Task: estimate the HSE06 result for Au on Si's site next to N on Si's site in diamond cubic Si (Fd-3m) (charge +1, spin 1/2, about C1 symmetry, nucleus: Si with 4 Si at 2.35 to 2.39 Å, 5.97 Å from the atom with the most spin) (remark: the isotropic part lacks core polarization).
Answer: ²⁹Si principal hyperfine coupling constant (smallest in magnitude) -8.34 MHz, intermediate-magnitude principal value of the ²⁹Si hyperfine tensor -8.87 MHz and largest-magnitude principal value of the ²⁹Si hyperfine tensor -17.8 MHz